Computed values

compound  space group  functional  result
Ti6In2P  P-62m  DFT (r2SCAN)  Ti 3d projected DOS at the Fermi level (states/eV per Ti atom) 0.80; In 5s projected DOS at the Fermi level (states/eV per In atom) 0.010; In 5p projected DOS at the Fermi level (states/eV per In atom) 0.14; P 3p projected DOS at the Fermi level (states/eV per P atom) 0.032
monoclinic copper germanide Cu6Ge5  C2/c, #15  DFT (r2SCAN)  Cu 3d projected DOS at the Fermi level (states/eV per Cu atom) 0.12; Ge 4s projected DOS at the Fermi level (states/eV per Ge atom) 0.097; Ge 4p projected DOS at the Fermi level (states/eV per Ge atom) 0.42
CrRhPt2  I4/mmm  DFT (r2SCAN)  Cr 3d projected DOS at the Fermi level (states/eV per Cr atom) 1.15; Rh 4d projected DOS at the Fermi level (states/eV per Rh atom) 1.33; Pt 5d projected DOS at the Fermi level (states/eV per Pt atom) 0.74
Hf5Si4  P41212  DFT (r2SCAN)  Hf 5d projected DOS at the Fermi level (states/eV per Hf atom) 0.76; Si 3p projected DOS at the Fermi level (states/eV per Si atom) 0.12